[DFT-r2SCAN] Fe1 Ta1 Zn1 (space group R-3m, rhombohedral): D(E_F) with spin-orbit interaction = 0.50 per eV per atom, cohesive energy with SOC = 4.64 eV per atom
[DFT-r2SCAN] Al6 Th1 Y1 (space group P-6m2, hexagonal): 3p orbital population per Al atom (occupied states) = 2.0, E_F-referenced center of mass of the occupied Al 3p partial DOS = -3.25 eV
[r2SCAN+rVV10] Cl5 Cs1 Sn1 Zn1 (space group C2/c, monoclinic): 5p orbital population per Cs atom (occupied states) = 6.0, DOS-weighted average of E − E_VBM over occupied Cs 5p states = -7.36 eV, 3d orbital population per Zn atom (occupied states) = 10, DOS-weighted average of E − E_VBM over occupied Zn 3d states = -6.34 eV, 5s orbital population per Sn atom (occupied states) = 1.9, DOS-weighted average of E − E_VBM over occupied Sn 5s states = -4.76 eV
[DFT-HSE06] Cs1 Cu1 F6 Mg1 (space group Imma, orthorhombic): calculated smallest direct band-gap energy E_g,dir = 3.62 eV
[r2SCAN+U] Ga1 Ni2 O4 (space group Fd-3m, cubic): EFG asymmetry parameter η at the O site = 0.00, abs(C_Q) for O = 2.16 MHz, highest NQR transition frequency for O = 0.648 MHz
[DFT-r2SCAN] Cr1 Ni5 (space group P-62m, hexagonal): bulk modulus = 205 GPa
[DFT-r2SCAN] In3 Mg5 Sr2 (space group Ibam, orthorhombic): average atomic basin volume of strontium from Bader analysis = 23.1 Å3, average atomic basin volume of magnesium from Bader analysis = 14.7 Å3, average atomic basin volume of indium from Bader analysis = 54.6 Å3
[DFT-r2SCAN] Nb4Al2C (space group Fd-3m): volume per atom = 15 Å³ per atom
[r2SCAN+U] Ag1 Co1 F6 Sr1 (space group P42nm, tetragonal): total magnetic moment per atom = 0.0 μB/atom
[DFT-r2SCAN] Au5 Pd4 Zn1 (space group P4/mmm, tetragonal): d_NN(Au–Zn) = 2.69 Å, d_NN(Pd–Au) = 2.80 Å
[r2SCAN+rVV10] Ag1 Ca1 Er1 Te3 (space group P21/m, monoclinic): electron effective mass for density of states calculations = 0.46 m₀, effective density of states for electrons at room temperature = 7.8e+18 cm⁻³, energy separation to the next conduction band = 0.29 eV, valence-band hole effective mass = 0.43 m₀, hole DOS mass m_dh = 0.70 m₀, N_v at room temperature = 1.5e+19 cm⁻³
[DFT-r2SCAN] N1 Sc6 Sn2 (space group Fm-3m, cubic): log-log slope of magnetic moment versus volume = 0.31, K = 87.0 GPa
[r2SCAN+rVV10] Pt1 Te2 (space group R-3m, rhombohedral): imaginary part of the dielectric constant due to interband transitions at 3 eV = 12, imaginary part of the dielectric constant due to interband transitions at 5 eV = 11
[r2SCAN+U] BaCoRuO5 (space group P-1): rate of change of the band gap with pressure = -1.8 meV/GPa, calculated volume deformation potential of the band gap a_V = 0.14 eV, calculated V(∂E_g^dir/∂V) = -0.62 eV, log-log slope of magnetic moment versus volume = 0.28, K = 76.5 GPa
[GW (G₀W₀@r2SCAN)] Ca1 F6 Zn2 (space group P-31m, trigonal): calculated VBM–CBM gap = 9.3 eV
[r2SCAN+rVV10] Cs3Ac3ThSe8 (space group R-3m): Cs-site V_zz = -9.27 ×10²¹ V/m², EFG asymmetry parameter η at the Cs site = 0.26, abs(C_Q) for Cs = 0.769 MHz, highest NQR transition frequency for Cs = 0.164 MHz, Ac-site V_zz = 14.7 ×10²¹ V/m², EFG asymmetry parameter η at the Ac site = 0.21
[r2SCAN+rVV10] Cs2PtSb2 (space group Cmcm): Sb-site V_zz = 22.3 ×10²¹ V/m², EFG asymmetry parameter η at the Sb site = 0.26, abs(C_Q) for Sb = 293 MHz, highest NQR transition frequency for Sb = 86.9 MHz
[r2SCAN with spin–orbit coupling] Mn1 O6 Ti1 W1 (space group P-31c, trigonal): MAE/V = -0.28 MJ/m³, magnetocrystalline anisotropy energy = -0.18 meV per magnetic atom
[DFT-r2SCAN] B7 Fe1 Tb3 (space group Cmcm, orthorhombic): average atomic basin volume of terbium from Bader analysis = 15.1 Å3, average atomic basin volume of iron from Bader analysis = 10.3 Å3, average atomic basin volume of boron from Bader analysis = 10.1 Å3
[r2SCAN+rVV10] Fr6 O1 Te2 (space group P-3m1, trigonal): d_NN(Fr–O) = 2.90 Å, d_NN(Fr–Te) = 3.94 Å
[r2SCAN+rVV10] C19H17N (space group P21, monoclinic): distance to the convex hull = 158 meV per atom, cohesive energy (E_coh) = 5.17 eV per atom, mass density = 1.27 g cm⁻³
[DFT-HSE06] Br8 La1 Mn1 Tl2 (space group P-1, triclinic): calculated smallest direct band-gap energy E_g,dir = 0.98 eV, calculated E_g (with SOC) = 0.75 eV
[DFT-r2SCAN] L11 PtAg (space group R-3m, rhombohedral): average atomic basin volume of platinum from Bader analysis = 17.4 Å3, average atomic basin volume of silver from Bader analysis = 14.7 Å3
[DFT-r2SCAN] NiAu2 (space group I4/mmm): real part of the dielectric constant at a wavelength of 633 nm = -11, imaginary dielectric function ε_2(633 nm) = 19
[r2SCAN+U+rVV10] Rb4MnBr7 (space group C2/m): conduction-band effective mass = 7.60 m₀
[r2SCAN+rVV10] Br4 Cl2 Fr2 Te1 (space group I4/mmm, tetragonal): energy offset between the first and second valence bands = 0.78 eV
[DFT-r2SCAN] Eu1 Os1 Rh1 Si2 (space group I-4m2, tetragonal): average Bader charge of Eu = 1.43 e, average Bader charge of Os = -1.52 e, average Bader charge of Rh = -0.96 e, average Bader charge of Si = 0.53 e
[DFT-r2SCAN] Ga1 Na3 O12 S3 (space group R-3, rhombohedral): ΔH_f = -1.8 eV per atom
[r2SCAN+rVV10] C9H13NO4 (space group P21, monoclinic): average Bader charge of C = 0.38 e, average Bader charge of H = 0.10 e, average Bader charge of O = -1.02 e, average Bader charge of N = -0.72 e
[DFT-r2SCAN] Ba1 Ga2 Mg1 Si1 (space group Imm2, orthorhombic): volume per atom = 23 Å³ per atom
[r2SCAN+rVV10] Bi2 Ga1 Sr1 (space group P4/mmm, tetragonal): D(E_F) with spin-orbit interaction = 0.32 per eV per atom
[r2SCAN+U shifted to the HSE06 gap] Ni1 O8 P2 Sr1 (space group C2/m, monoclinic): calculated E_onset − E_g = 0.43 eV, lowest photon energy with direct absorption coefficient α_dir ≥ 10 μm⁻¹ = 2.63 eV, direct-transition absorption coefficient α(589 nm) = 0.00 per μm, ideal solar cell efficiency η (thickness L = 0.5 μm, direct absorption) = 10.4 %